Calculated properties

C6H10MnN8O [P-1] / r2SCAN+rVV10 / mean Bader charge (Mn) 1.56 e / mean Bader charge (C) 0.37 e / mean Bader charge (O) -1.28 e / mean Bader charge (N) -0.53 e / mean Bader charge (H) 0.17 e